{"formula": "H-passivated Si(110) (initially one H per top-layer Si) with HF added at a coverage of 3.2 nm⁻²", "case": "recoil ejection of H from the surface, kick along the outward normal to the H atom, which has 1 H-Si bond to the surface and lies 0.03 Å below the highest atom, 1.25 nm² cell at 0 K", "xc": "r2SCAN meta-GGA", "bond length d_H–Si to the substrate before the impulse [Å]": 1.48, "QTAIM charge of the kicked H atom prior to the kick [e]": -0.62}